We ran r2SCAN meta-GGA on the (010) face of Al₂GaSb₃ (Cc, No. 9) (19.5 Å thick) and found that its E_vac − E_VBM is 4.94 eV.